Calculations on YScB2O6 (space group #148) (species: H2O) with r2SCAN meta-GGA yield a negative of the reaction energy for H2O uptake of 0.64 eV per molecule and a H2O mass uptake (step 1) of 0.00 %.